Simulation summary

Q: What does r²SCAN+SOC give for a neutral tantalum vacancy (V_Ta) (site 2 of 3) in MoTa3 (Pmma, No. 51) (32-site supercell)?
A: The electronic density of states near the Fermi level (within about 0.4 eV) is 0.913 states/eV per atom.

Q: What does r²SCAN+SOC give for Re substituting for Si in Co3Si (P63/mmc) (1 in 6)?
A: The electronic density of states near the Fermi level (within about 0.4 eV) is 1.078 states/eV per atom.